Crystal; Symmetry; System; Functional; Remark; Result
Si dangling bond back-bonded to three O atoms near the Si(001)/SiO2 interface, model 3; -; 3.6 Å into the amorphous SiO2 from interface 2, total charge 0, reaction: Si• + H2O → Si-OH + H; r2SCAN+rVV10; "one path at one site in one model; the bonds that change differ from those named; not checked against measurements"; energy of the transition state with respect to the neutral dangling bond plus free H2O -0.22 eV
α-cristobalite SiO2(101) with 4.9 × 10¹⁴ NH2 cm⁻²; -; etch step (*O)3SiF + HF(g) + NH3(g) → (*O)2SiF2 + *OH + NH3(g) (HF breaking the Si-O back bond, with NH3 as the proton's relay), computational cell spanning 1.63 nm² in the surface plane; HSE06-D3(BJ)//r2SCAN+rVV10; the surface is metastable, as it has a lower form; "calculated pre-reaction bandgap of the thin slab with surface states 5.92 eV; highest occupied level of the slab relative to the vacuum level before reaction -6.62 eV; position of the slab's lowest empty level prior to reaction, with the vacuum level set to zero -0.70 eV; calculated thin-slab band gap including surface states after the reaction step and removal of any gaseous product 5.97 eV; slab HOMO energy vs. vacuum after reaction, with any gas-phase product removed -6.76 eV; lowest unoccupied energy level of the slab relative to vacuum after the reaction step and removal of any gaseous product -0.79 eV"
monoclinic HfO2; P21/c; Pb on Hf's site, charge -1, spin 1/2, about C1 symmetry, nucleus: O with 3 Hf at 2.12 to 2.21 Å and 1 Pb at 2.40 Å, 2.4 Å from the atom with the most spin; r2SCAN on HSE06 geometries; "this charge is never the stable one; in a test radical the isotropic part was over 25% off the all-electron value"; "¹⁷O isotropic hyperfine coupling constant -33.0 MHz; ¹⁷O anisotropic HFCC A_aniso (A∥ = A_iso + 2A_aniso) -10.1 MHz"
Al7BN8; Cm; C on Al's site, an ordered alloy, on the 4b site with 4 N neighbours at a mean 1.90 Å, in the growth that favours it most, with chemical potentials relative to the elements of 0 eV for C and -2.23 eV for Al; r2SCAN with HSE06 band edges; "the host itself is unstable; the chemical potentials are unsure; an unsure finite-size correction; not checked against measurements"; "E_form at the VBM (q = -3) 16.78 eV; E_form at the VBM (q = -4) 22.10 eV; E_form at the VBM (q = -5) 27.45 eV"
one additional C atom incorporated in an amorphous Ta4N5 matrix; -; average over simulation cells, zero-point energy not included; RPBE on rescaled r2SCAN geometries; "not checked against measurements; a most stable site has a host atom moved to another place, and a lower one may have been missed; an unconverged hop may be higher; a cell of the glass isn't fully settled; the settled glass's own saddles weren't calculated, which makes the barrier unsure; for H in metallic glasses such barriers are mostly above the measured ones; a learned potential made the glass"; diffusion energy barrier 3.90 eV
Si(100)(2×1) with two H atoms per dimer (one on each Si); -; "etch step H2O2(g) → H2O (near the surface, with no covalent bond to it) + O (on the site's neighbour Si and a further Si), with the surface's Si-Si parted (the first reaction of H2O2 near the Si-Si back bond of (*Si)2(*SiH)SiH; biaxially strained by -2%), computational cell spanning 1.14 nm² in the surface plane"; RPBE//r2SCAN+rVV10; "not checked against measurements; a structure isn't fully relaxed"; reaction energy from separated reactants to product -1.97 eV
Ir(111), with a quarter layer of O in fcc hollows (2×2); -; "band of the bend of CH bonded to two C and Pt (mixed with the C-C stretch of CH bonded to two C and Pt; the 4th highest in wavenumber of 6 such; one mode per cell) at the reacting site after the step Pt(MeCp)Me3 → C9H15Pt* + H* (Pt(MeCp)Me3 dissociates at a C-H bond of the ring's methyl), cell covering 1.0 square nanometres"; DFT (PBEsol); "such values missed their lab check in r2SCAN+rVV10; the product may have lower forms"; harm. freq. 1006 cm^-1
bare wurtzite ZnO(10-10) surface; -; "Si atom (in Cl3Si; bonded to 3 Cl, and to Zn of the surface) of the adsorbed product of the step Si2Cl6 → SiCl3* + SiCl3* (SiCl3 = trichlorosilyl), adsorbed at a surface density of 0.75 × 10¹⁴ per cm²"; PBEsol ΔSCF on r2SCAN+rVV10 geometries; "its lab check passed, but had no case like this; the product may have lower forms"; Si 2p3/2 core ionization energy (relative to the vacuum level of the surface with no adsorbate, calibrated using one experimental peak) 107.27 eV